a shorted capacitor of polar (Pca21) Hf0.5Zr0.5O2 (001) between Mo(110) electrodes (8 cation planes thick, ordered alloy, bcc Mo strained to fit the film, abrupt single-domain model, polarization counted from cubic fluorite, polarized from bottom to top, with one added O atom between cation planes 5 and 6 from the bottom, one per 79 Å², neutral cell, planes counted from the interface that the polarization points away from) was studied in r2SCAN+rVV10 (remark: not checked against measurements; the added atom left the layer that it was put in; the defect may be spread over several sites), where its density of states at the Fermi level in cation plane 1 equals 0.087 per eV per cation, its density of states at the Fermi level in cation plane 2 equals 0.0041 per eV per cation, its density of states at the Fermi level in cation plane 3 equals 0.00022 per eV per cation, its density of states at the Fermi level in cation plane 4 equals 1.8e-05 per eV per cation, its density of states at the Fermi level in cation plane 5 equals 4e-05 per eV per cation and its density of states at the Fermi level in cation plane 6 equals 0.00049 per eV per cation.

Within r2SCAN+rVV10, a short-circuited capacitor of tetragonal P4mm PbZr0.5Ti0.5O3(001) with VN(001) electrodes (17 cation planes thick, ending in (Zr,Ti)O2, ordered alloy, rock-salt VN strained to fit the film, abrupt single-domain model, planes counted from the interface that the polarization points away from) (remark: not checked against measurements) is found to have a density of states at the Fermi level in cation plane 1 of 0.037 per eV per cation, a density of states at the Fermi level in cation plane 2 of 0.0019 per eV per cation, a density of states at the Fermi level in cation plane 3 of 0.00055 per eV per cation, a density of states at the Fermi level in cation plane 4 of 4.7e-05 per eV per cation, a density of states at the Fermi level in cation plane 5 of 1.7e-05 per eV per cation and a density of states at the Fermi level in cation plane 6 of 7.2e-06 per eV per cation.

Within r2SCAN+rVV10, a shorted metal-ferroelectric-metal structure of Pca2_1 Hf0.5Zr0.5O2(001) with Ti(0001) as top and bottom electrodes (8 cation planes thick, ordered alloy, hcp Ti strained to fit the film, abrupt single-domain model, polarization counted from cubic fluorite, planes counted from the interface that the polarization points away from) (remark: not checked against measurements; the film became distorted at an interface) is found to have a density of states at the Fermi level in cation plane 1 of 0.13 per eV per cation, a density of states at the Fermi level in cation plane 2 of 0.010 per eV per cation, a density of states at the Fermi level in cation plane 3 of 0.0012 per eV per cation, a density of states at the Fermi level in cation plane 4 of 0.00021 per eV per cation, a density of states at the Fermi level in cation plane 5 of 0.00073 per eV per cation and a density of states at the Fermi level in cation plane 6 of 0.0078 per eV per cation.

Within r2SCAN+rVV10, a shorted capacitor of tetragonal (P4mm) PbTiO3 (001) between Pt(001) electrodes (17 cation planes thick, ending in PbO, fcc Pt strained to fit the film, abrupt single-domain model, with Ba in place of all the outermost cations at its top interface, polarized toward the top interface, planes counted from the interface that the polarization points away from) (remark: not checked against measurements) is found to have a density of states at the Fermi level in cation plane 1 of 0.11 per eV per cation, a density of states at the Fermi level in cation plane 2 of 0.038 per eV per cation, a density of states at the Fermi level in cation plane 3 of 0.0047 per eV per cation, a density of states at the Fermi level in cation plane 4 of 0.0021 per eV per cation, a density of states at the Fermi level in cation plane 5 of 0.00012 per eV per cation and a density of states at the Fermi level in cation plane 6 of 0.00011 per eV per cation.

an MFM capacitor at 0 V (ferroelectric: Pca21 ZrO2 (111), both electrodes: Au (111)) (film of 6 cation planes, cubic close-packed Au strained in-plane to the film, abrupt interfaces and a single domain, polarization relative to the centrosymmetric cubic fluorite structure, plane 1 at the interface P points away from) was studied in r2SCAN+rVV10 (remark: not checked against measurements; the electrode is strained by up to 6.8%; an electrode reconstructed), where its density of states at the Fermi level in cation plane 1 equals 0.011 per eV per cation, its density of states at the Fermi level in cation plane 2 equals 0.00068 per eV per cation, its density of states at the Fermi level in cation plane 3 equals 3.9e-05 per eV per cation, its density of states at the Fermi level in cation plane 4 equals 7.6e-05 per eV per cation, its density of states at the Fermi level in cation plane 5 equals 0.0012 per eV per cation and its density of states at the Fermi level in cation plane 6 equals 0.026 per eV per cation.

Within r2SCAN+rVV10, a shorted capacitor of wurtzite Al0.67Sc0.33N (0001) between Al(111) electrodes (8 cation planes thick, ordered alloy with zigzag chains of the rarer cation, fcc Al strained to fit the film, abrupt single-domain model, polarized from bottom to top, with one N moved from the film's outermost layer into the electrode at the top interface, one per 55 Å², neutral cell, planes counted from the interface that the polarization points away from) (remark: not checked against measurements; an electrode reconstructed) is found to have a density of states at the Fermi level in cation plane 1 of 0.032 per eV per cation, a density of states at the Fermi level in cation plane 2 of 0.0042 per eV per cation, a density of states at the Fermi level in cation plane 3 of 0.00062 per eV per cation, a density of states at the Fermi level in cation plane 4 of 0.00016 per eV per cation, a density of states at the Fermi level in cation plane 5 of 0.00036 per eV per cation and a density of states at the Fermi level in cation plane 6 of 0.0017 per eV per cation.

a shorted capacitor of tetragonal (P4mm) BaTiO3 (001) between Pt(001) electrodes (17 cation planes thick, ending in BaO, fcc Pt strained to fit the film, abrupt single-domain model, with Ca in place of all the outermost cations at its top interface, polarized away from the top interface, reached by spontaneous reversal from the opposite polarity, planes counted from the interface that the polarization points away from) was studied in r2SCAN+rVV10 (remark: not checked against measurements), where its density of states at the Fermi level in cation plane 1 equals 0.012 per eV per cation, its density of states at the Fermi level in cation plane 2 equals 0.034 per eV per cation, its density of states at the Fermi level in cation plane 3 equals 0.00039 per eV per cation, its density of states at the Fermi level in cation plane 4 equals 0.0018 per eV per cation, its density of states at the Fermi level in cation plane 5 equals 1.8e-05 per eV per cation and its density of states at the Fermi level in cation plane 6 equals 0.00013 per eV per cation.

Within r2SCAN+rVV10, a zero-bias (short-circuit) wurtzite GaN(0001) capacitor with two IrO2-terminated SrIrO3(001) contacts (8 cation planes thick, cubic perovskite SrIrO3 strained to fit the film, single domain, planes counted from the interface that the polarization points away from) (remark: not checked against measurements; an electrode reconstructed; an interface reacted) is found to have a density of states at the Fermi level in cation plane 1 of 0.047 per eV per cation, a density of states at the Fermi level in cation plane 2 of 0.0096 per eV per cation, a density of states at the Fermi level in cation plane 3 of 0.0019 per eV per cation, a density of states at the Fermi level in cation plane 4 of 0.00042 per eV per cation, a density of states at the Fermi level in cation plane 5 of 0.00027 per eV per cation and a density of states at the Fermi level in cation plane 6 of 0.0011 per eV per cation.

a shorted capacitor of wurtzite ZnO (0001) between Ti(0001) electrodes (8 cation planes thick, hcp Ti strained to fit the film, single domain, planes counted from the interface that the polarization points away from) was studied in r2SCAN+rVV10 (remark: not checked against measurements; an electrode reconstructed; an interface reacted), where its density of states at the Fermi level in cation plane 1 equals 0.17 per eV per cation, its density of states at the Fermi level in cation plane 2 equals 0.014 per eV per cation, its density of states at the Fermi level in cation plane 3 equals 0.0053 per eV per cation, its density of states at the Fermi level in cation plane 4 equals 0.0038 per eV per cation, its density of states at the Fermi level in cation plane 5 equals 0.0036 per eV per cation and its density of states at the Fermi level in cation plane 6 equals 0.011 per eV per cation.

Within r2SCAN+rVV10, a shorted capacitor of polar (Pca21) HfO2 (001) between Ti-ended TiN(111) electrodes (8 cation planes thick, rock-salt TiN strained to fit the film, abrupt single-domain model, polarization counted from cubic fluorite, with 1/2 O removed and 1/2 N added for each outermost cation at its top interface, polarized away from the top interface, planes counted from the interface that the polarization points away from) (remark: not checked against measurements) is found to have a density of states at the Fermi level in cation plane 1 of 0.089 per eV per cation, a density of states at the Fermi level in cation plane 2 of 0.0073 per eV per cation, a density of states at the Fermi level in cation plane 3 of 0.00041 per eV per cation, a density of states at the Fermi level in cation plane 4 of 3.9e-05 per eV per cation, a density of states at the Fermi level in cation plane 5 of 0.00011 per eV per cation and a density of states at the Fermi level in cation plane 6 of 0.0014 per eV per cation.

a shorted capacitor of wurtzite ZnO (0001) between N-ended HfN(111) electrodes (8 cation planes thick, rock-salt HfN strained to fit the film, abrupt single-domain model, planes counted from the interface that the polarization points away from) was studied in r2SCAN+rVV10 (remark: not checked against measurements; an electrode reconstructed), where its density of states at the Fermi level in cation plane 1 equals 0.0093 per eV per cation, its density of states at the Fermi level in cation plane 2 equals 0.0037 per eV per cation, its density of states at the Fermi level in cation plane 3 equals 0.0020 per eV per cation, its density of states at the Fermi level in cation plane 4 equals 0.0018 per eV per cation, its density of states at the Fermi level in cation plane 5 equals 0.0019 per eV per cation and its density of states at the Fermi level in cation plane 6 equals 0.0018 per eV per cation.

a short-circuited Nb(110)/wurtzite GaN(0001)/Nb(110) capacitor (8 cation planes thick, bcc Nb strained to fit the film, single domain, planes counted from the interface that the polarization points away from) was studied in r2SCAN+rVV10 (remark: not checked against measurements; an electrode reconstructed; an interface reacted), where its density of states at the Fermi level in cation plane 1 equals 0.084 per eV per cation, its density of states at the Fermi level in cation plane 2 equals 0.0045 per eV per cation, its density of states at the Fermi level in cation plane 3 equals 0.00062 per eV per cation, its density of states at the Fermi level in cation plane 4 equals 0.00018 per eV per cation, its density of states at the Fermi level in cation plane 5 equals 0.00050 per eV per cation and its density of states at the Fermi level in cation plane 6 equals 0.0040 per eV per cation.

Within r2SCAN+rVV10, ferroelectric t-PbTiO3(001) (P4mm) between (001)-oriented gold plates with no voltage across them (16 cation planes, bottom interface TiO2-terminated, top interface PbO-terminated, fcc Au electrodes taking the film's in-plane lattice constant, abrupt single-domain, final polarization toward the top from spontaneous switching of the opposite starting polarity, planes counted from the bottom) (remark: not checked against measurements; the electrode is strained by up to 5.7%) is found to have a density of states at the Fermi level in cation plane 1 of 0.018 per eV per cation, a density of states at the Fermi level in cation plane 2 of 0.0052 per eV per cation, a density of states at the Fermi level in cation plane 3 of 0.0014 per eV per cation, a density of states at the Fermi level in cation plane 4 of 0.00030 per eV per cation, a density of states at the Fermi level in cation plane 5 of 7.1e-05 per eV per cation and a density of states at the Fermi level in cation plane 6 of 2.7e-05 per eV per cation.

the TiN/o-Hf0.5Zr0.5O2/TiN stack in short circuit ((001)-oriented Pca2_1 film, Ti-terminated (111) electrodes) (8 cation planes thick, ordered alloy, rock-salt TiN strained to fit the film, abrupt single-domain model, polarization counted from cubic fluorite, with Nb in place of all the outermost cations and 1/2 O added for each outermost cation at its top interface, polarized away from the top interface, planes counted from the interface that the polarization points away from) was studied in r2SCAN+rVV10 (remark: not checked against measurements; the film became distorted at an interface), where its density of states at the Fermi level in cation plane 1 equals 0.35 per eV per cation, its density of states at the Fermi level in cation plane 2 equals 0.013 per eV per cation, its density of states at the Fermi level in cation plane 3 equals 0.0011 per eV per cation, its density of states at the Fermi level in cation plane 4 equals 0.00015 per eV per cation, its density of states at the Fermi level in cation plane 5 equals 0.00051 per eV per cation and its density of states at the Fermi level in cation plane 6 equals 0.0084 per eV per cation.

Within r2SCAN+rVV10, a shorted capacitor of wurtzite AlN (0001) between Pt(111) electrodes (8 cation planes thick, fcc Pt strained to fit the film, abrupt single-domain model, with 2/3 N added for each outermost cation at its top interface, polarized toward the top interface, planes counted from the interface that the polarization points away from) (remark: not checked against measurements; an electrode reconstructed) is found to have a density of states at the Fermi level in cation plane 1 of 0.0065 per eV per cation, a density of states at the Fermi level in cation plane 2 of 0.0011 per eV per cation, a density of states at the Fermi level in cation plane 3 of 0.00013 per eV per cation, a density of states at the Fermi level in cation plane 4 of 1.7e-05 per eV per cation, a density of states at the Fermi level in cation plane 5 of 1.4e-05 per eV per cation and a density of states at the Fermi level in cation plane 6 of 0.00013 per eV per cation.

a shorted capacitor of wurtzite Zn0.67Mg0.33O (0001) between Hf-ended HfN(111) electrodes (8 cation planes thick, ordered alloy with zigzag chains of the rarer cation, rock-salt HfN strained to fit the film, single domain, planes counted from the interface that the polarization points away from) was studied in r2SCAN+rVV10 (remark: not checked against measurements; an interface reacted), where its density of states at the Fermi level in cation plane 1 equals 0.078 per eV per cation, its density of states at the Fermi level in cation plane 2 equals 0.0069 per eV per cation, its density of states at the Fermi level in cation plane 3 equals 0.0045 per eV per cation, its density of states at the Fermi level in cation plane 4 equals 0.0079 per eV per cation, its density of states at the Fermi level in cation plane 5 equals 0.0099 per eV per cation and its density of states at the Fermi level in cation plane 6 equals 0.011 per eV per cation.

a polar Pca2_1 Hf0.5Zr0.5O2(001) slab between two RuAl(110) electrodes held at the same potential (8 cation planes thick, ordered alloy, CsCl-type RuAl strained to fit the film, abrupt single-domain model, polarization counted from cubic fluorite, with 1/2 O removed for each outermost cation at its top interface, polarized away from the top interface, planes counted from the interface that the polarization points away from) was studied in r2SCAN+rVV10 (remark: not checked against measurements), where its density of states at the Fermi level in cation plane 1 equals 0.10 per eV per cation, its density of states at the Fermi level in cation plane 2 equals 0.0049 per eV per cation, its density of states at the Fermi level in cation plane 3 equals 0.00040 per eV per cation, its density of states at the Fermi level in cation plane 4 equals 3.2e-05 per eV per cation, its density of states at the Fermi level in cation plane 5 equals 4.2e-05 per eV per cation and its density of states at the Fermi level in cation plane 6 equals 0.00050 per eV per cation.

a shorted capacitor of polar (Pca21) HfO2 (001) between Mo(110) electrodes (8 cation planes thick, bcc Mo strained to fit the film, abrupt single-domain model, polarization counted from cubic fluorite, with 1/2 N added for each outermost cation at its top interface, polarized away from the top interface, planes counted from the interface that the polarization points away from) was studied in r2SCAN+rVV10 (remark: not checked against measurements), where its density of states at the Fermi level in cation plane 1 equals 0.054 per eV per cation, its density of states at the Fermi level in cation plane 2 equals 0.0031 per eV per cation, its density of states at the Fermi level in cation plane 3 equals 0.00018 per eV per cation, its density of states at the Fermi level in cation plane 4 equals 1.5e-05 per eV per cation, its density of states at the Fermi level in cation plane 5 equals 4.4e-05 per eV per cation and its density of states at the Fermi level in cation plane 6 equals 0.00064 per eV per cation.

Within r2SCAN+rVV10, a short-circuited Pt(111)/wurtzite Al0.67Sc0.33N(0001)/Pt(111) capacitor (8 cation planes thick, ordered alloy with zigzag chains of the rarer cation, fcc Pt strained to fit the film, single domain, with 1/3 O added for each outermost cation at its top interface, polarized toward the top interface, planes counted from the interface that the polarization points away from) (remark: not checked against measurements; an interface reacted) is found to have a density of states at the Fermi level in cation plane 1 of 0.022 per eV per cation, a density of states at the Fermi level in cation plane 2 of 0.0035 per eV per cation, a density of states at the Fermi level in cation plane 3 of 0.00036 per eV per cation, a density of states at the Fermi level in cation plane 4 of 8.1e-05 per eV per cation, a density of states at the Fermi level in cation plane 5 of 6.3e-05 per eV per cation and a density of states at the Fermi level in cation plane 6 of 0.00023 per eV per cation.

a shorted capacitor of tetragonal (P4mm) BaTiO3 (001) on SrO-ended SrRuO3(001) and under TiN(001) (17 cation planes thick, ending in TiO2, cubic perovskite SrRuO3 and rock-salt TiN strained to fit the film, abrupt single-domain model, polarized away from the top interface, planes counted from the interface that the polarization points away from) was studied in r2SCAN+rVV10 (remark: not checked against measurements; the top electrode is strained by up to 6.1%), where its density of states at the Fermi level in cation plane 1 equals 0.19 per eV per cation, its density of states at the Fermi level in cation plane 2 equals 0.0021 per eV per cation, its density of states at the Fermi level in cation plane 3 equals 0.012 per eV per cation, its density of states at the Fermi level in cation plane 4 equals 0.00016 per eV per cation, its density of states at the Fermi level in cation plane 5 equals 0.0019 per eV per cation and its density of states at the Fermi level in cation plane 6 equals 2.3e-05 per eV per cation.

Within r2SCAN+rVV10, the HfN/Ga0.67Sc0.33N/HfN stack in short circuit ((0001)-oriented wurtzite film, Hf-terminated (111) electrodes) (8-cation-plane film, zigzag-chain ordered alloy, rock-salt HfN electrodes strained in-plane to match the film, single domain, plane 1 at the interface that P points away from) (remark: not checked against measurements; an interface reacted) is found to have a density of states at the Fermi level in cation plane 1 of 0.32 per eV per cation, a density of states at the Fermi level in cation plane 2 of 0.036 per eV per cation, a density of states at the Fermi level in cation plane 3 of 0.0041 per eV per cation, a density of states at the Fermi level in cation plane 4 of 0.00066 per eV per cation, a density of states at the Fermi level in cation plane 5 of 0.0017 per eV per cation and a density of states at the Fermi level in cation plane 6 of 0.012 per eV per cation.